First-principles data

Within r2SCAN+D3(BJ)-ATM, trigonal InGa2Al3As6 (P3m1) (+4.5% biaxial strain in the (0001) plane, other dimensions held) is found to have an energy relative to the unstrained cell of 48.37 meV/atom and a mean in-plane stress, positive in tension of 6.628 GPa. triclinic MgZnSeS (P1) (-2.4% biaxial strain in the (001) plane) was studied in DFT (PBEsol) (remark: without LO-TO splitting), where its highest zone-center phonon frequency equals 357 cm⁻¹. Within DFT (PBEsol), NiAs-type magnesium selenide is found to have a computed band gap of 2.4 eV. Experiment gives MgSe (zinc blende, F-43m) a band gap of 4.05 eV (300 K). TaZr3C2N2 (P-6m2) (on the lattice of TaNb3C2N2) was studied in hybrid DFT (HSE06), where its density of states within about 0.2 eV of the Fermi level equals 0.304 states/eV per atom.